First-principles data

## wurtzite CuI, 180° domain wall, (10-10) wall plane, (10-10) inversion domain boundary, IDB* structure, ε_xx = ε_yy = +3% with z ∥ c
HSE06 on r2SCAN+rVV10 geometries results
remark: not checked against measurements; the functionals may have ended in unlike forms of the wall
domain wall formation energy (DWE): 91.4 mJ/m²

## 180° domain wall of (100) orientation in ZrO₂ in its polar orthorhombic Pca2_1 structure, tetragonal mode not reversed, polar layers unshifted, strain ⊥ P: -3% along a, 0% along b
GGA-PBEsol results
remark: not checked against measurements
domain wall formation energy (DWE): 170 mJ/m²
wall-migration barrier for the entire wall advancing one step, each O staying in its own cation tetrahedron: 48.5 mJ/m²
change of P across the DW, with O remaining inside its cation tetrahedron: 116.7 μC cm⁻²

## wurtzite CuBr, 180° domain wall, (11-20) wall plane, armchair IDB, -3% biaxial strain in the c-plane
LDA on r2SCAN+rVV10 geometries results
remark: not checked against measurements; the functionals may have ended in unlike forms of the wall; a lower form on the path isn't counted
domain wall formation energy (DWE): -16.4 mJ/m²

## the 180° domain wall on (010) in polar orthorhombic (Pca21) Hf0.944La0.028Ta0.028O2, with the tetragonal pattern kept and the polar layers in register, one random arrangement of 216 sites
r2SCAN on r2SCAN+rVV10 geometries results
remark: not checked against measurements; a layer may have turned towards the monoclinic phase
domain wall formation energy (DWE): 384 mJ/m²